DFT results

formula  space group  functional  result
Al₆CrZr  No. 123  DFT (r2SCAN)  quadrupole coupling size (Cr) 8.65 MHz; highest NQR line (Cr) 4.32 MHz
GaNi₂Ca₂  No. 15  DFT (r2SCAN)  quadrupole coupling size (Ni) 13.1 MHz; highest NQR line (Ni) 6.94 MHz; field gradient Vzz (Ga) -4.34 ×10²¹ V/m²; field gradient's asymmetry (Ga) 0.41; quadrupole coupling size (Ga) 17.9 MHz; highest NQR line (Ga) 9.21 MHz
LaMn2Si3  Cmcm  DFT (r2SCAN)  quadrupole coupling size (Mn) 34.0 MHz; highest NQR line (Mn) 9.82 MHz
PtPd₂Sr₂  No. 71  DFT (r2SCAN)  quadrupole coupling size (Pd) 193 MHz; highest NQR line (Pd) 56.4 MHz